Compound  Space group  Case  Functional  Remark  Axial ⁹⁹Tc hyperfine coupling b (A∥ = a + 2b) [MHz]
GaInO4Zn  P2/m  Tc atom occupying a Ga lattice site, Ga and Zn ordered in rows, charge +3, spin 1/2, about Cs symmetry, nucleus: Tc with 5 O at 1.76 to 2.11 Å, part of the defect and with the most spin  hybrid DFT (HSE06)  transition-metal guests' couplings missed their lab check; the orbital term is left out, and may be large  -127